Computed values

We ran HSE06 on Hf migration by the vacancy mechanism in θ-Al2O3 (C2/m) (path: the lowest for long-range travel along one line, on Al's site, paired with a vacancy of Al, charge -2) (remark: a rival form or path lies close; not checked against measurements) and found that its migration volume (positive if pressure raises the barrier) is 0.3 Å³, its slope of the migration barrier with tensile biaxial strain in the (001) plane is 56 meV/% and its slope of the migration barrier with tensile strain under uniaxial stress along [100] is 3 meV/%.